{"formula": "Fe5Ni4Si3", "sg": "No. 44", "case": "Imm2-type order, 50% pairs of dissimilar atoms", "xc": "HSE", "remark": "doubtful: it includes the strain energy of another functional's geometry", "formation energy [eV/atom]": -0.21}
{"formula": "HfS2I2", "sg": "No. 2", "xc": "vdW-DF3-opt1", "calculated smallest direct gap [eV]": 1.497}
{"formula": "Mg2ZrTiO6", "sg": "R3", "case": "-2.4% biaxial strain in the (11-20) plane", "xc": "GGA-PBEsol", "volume [Å³/atom]": 10.5}
{"formula": "Sc3N", "sg": "No. 167", "case": "in the Sc3O lattice", "xc": "mBEEF", "remark": "doubtful: the average over energy may be far from the value at the Fermi level itself, and can even change the other way", "density of states within about 0.2 eV of the Fermi level [states/eV per atom]": 1.180}
{"formula": "CaYAg2Sn2", "sg": "P-3m1", "xc": "PET-MAD-S 1.6 (machine-learned potential)", "shear modulus (Hill average) [GPa]": 33.75, "Young's modulus (Hill average) [GPa]": 83.44, "elastic constant C11 [GPa]": 136.7, "elastic constant C12 [GPa]": 44.67, "elastic constant C13 [GPa]": 27.53, "elastic constant C33 [GPa]": 55.19}
{"formula": "Nb7Ge", "sg": "I4/mmm", "xc": "LDA (VWN)", "density of states within about 0.2 eV of the Fermi level [states/eV per atom]": 1.146}
{"formula": "ordered Ga0.5Al0.5S", "sg": "No. 187", "xc": "PET-OMAD-S+D3(BJ) (machine-learned potential)", "bulk modulus [GPa]": 42}
{"formula": "BeCd4Se3Te2", "sg": "No. 44", "case": "in the BeZn4Se3Te2 lattice", "xc": "r²SCAN", "electron effective mass [m_e]": 0.17}
{"formula": "Na3GaI4", "sg": "No. 139", "case": "under uniaxial strain of -3% in the [110] direction", "xc": "AM05", "energy relative to the unstrained cell [meV/atom]": 1.574, "uniaxial stress, positive in tension [GPa]": -0.568}
{"formula": "Sr2TiPbO6", "sg": "No. 146", "case": "in the Sr2ZrPbO6 lattice", "xc": "GGA-PBEsol", "calculated smallest direct gap [eV]": 1.580}
{"formula": "CuCAsS", "sg": "R3m", "xc": "GGA-PBEsol", "calculated smallest direct gap [eV]": 1.530}
{"formula": "SrAgIn", "sg": "No. 189", "xc": "PET-MAD-S 1.6 (machine-learned potential)", "lowest optical phonon at the zone centre (negative if imaginary) [cm⁻¹]": 58.67}